Compound & Symmetry & Method & Colour CIELAB (L*) & Colour CIELAB (a*) & Colour CIELAB (b*) & Colour CIELAB (C*) \\
\hline
Nb$_3$V$_8$Sn & P3m1 & r2SCAN & 81 & 0.00 & 0.00 & 1 \\